Within LDA, a neutral Ag-on-In antisite (site 1 of 2) in AgIn [P6/mmm] (36-atom cell, In-rich) (remark: doubtful: it includes the strain energy of another functional's geometry) is found to have a formation energy of 0.66 eV.

The (001) surface plane of orthorhombic moly disilicide (MoSi2) [Pnma] (slab thickness = 8.4 Å) was studied in BLYP, where its mean density of states in a window of roughly ±0.2 eV centred on E_F equals 0.269 states/eV per atom.

Within PET-OMat-S (machine-learned potential), tetragonal La2FeO4 [I4/mmm] is found to have an average volume per atom of 13.9 Å³/atom.

The (001) surface plane of monoclinic Au3Ag2In2 [C2/m] (slab thickness = 13.2 Å) was studied in LDA, where its mean density of states in a window of roughly ±0.2 eV centred on E_F equals 0.303 states/eV per atom.